transition-state theory on r²SCAN+rVV10 predicts that the reaction Ru(tmm)(CO)3 → Ru(tmm)(CO)2* + CO (Ru(tmm)(CO)3 = tricarbonyl(trimethylenemethane)ruthenium) on F-terminated amorphous SiO2 (4.1 F nm⁻²) (supercell area 1.45 nm², p_gas = 10 Pa) (remark: this method missed its lab check on sticking probabilities; a lower path may exist; one patch of a glass that a learned potential made; the slab has a lower form) has a log10 of the net rate per site in s⁻¹, ignoring competing reactions (150 °C) of -17.2, a log10 of the net rate per site in s⁻¹, ignoring competing reactions (250 °C) of -13.9, a log10 of the net rate per site in s⁻¹, ignoring competing reactions (350 °C) of -11.6 and a log10 of the net rate per site in s⁻¹, ignoring competing reactions (450 °C) of -9.9. transition-state theory on rev-vdW-DF2//r²SCAN+rVV10 gives the reaction Ru(tmm)(CO)3 → Ru(tmm)(CO)2* + CO* (Ru(tmm)(CO)3 = tricarbonyl(trimethylenemethane)ruthenium) at a full inhibitor layer of iodoethane (bound by EtI → C2H4* + I* + ½ H2; 2.5 per nm²) on Ru(0001) (clean surface) (supercell area 1.57 nm², p_gas = 10 Pa) (remark: not checked against measurements; from a constrained structure, not a true saddle; the inhibitors move aside, over an unknown barrier; the top may be a constrained point on the way into the layer; with estimated vibrations) a log10 of the net rate per site in s⁻¹, ignoring competing reactions (150 °C) of -9.4, a log10 of the net rate per site in s⁻¹, ignoring competing reactions (250 °C) of -7.8 and a log10 of the net rate per site in s⁻¹, ignoring competing reactions (350 °C) of -6.8. transition-state theory on rev-vdW-DF2//r²SCAN+rVV10 gives the reaction [CH3O3S]* + HfCp(NMe2)3 → NMe2* + [CH3O3S]Hf(C5H5)(NMe2)2 (HfCp(NMe2)3 = (cyclopentadienyl)tris(dimethylamido)hafnium) at a full inhibitor layer of methanesulfonic acid (bound by MeSO3H + NH2* → CH3SO3* + NH3; 3.4 per nm²), less one molecule per cell, on amorphous Si3N4, surface groups: 4.3 NH2/nm² + 4.3 NH/nm² (supercell area 1.16 nm², p_gas = 10 Pa) (remark: not checked against measurements; a higher saddle may lie on the way; an unconfirmed saddle; its edge-sharing tetrahedra may be unusually reactive; one patch of a glass that a learned potential made; the slab has a lower form; with estimated vibrations) a log10 of the net rate per site in s⁻¹, ignoring competing reactions (150 °C) of -33.9, a log10 of the net rate per site in s⁻¹, ignoring competing reactions (250 °C) of -28.3 and a log10 of the net rate per site in s⁻¹, ignoring competing reactions (350 °C) of -24.4.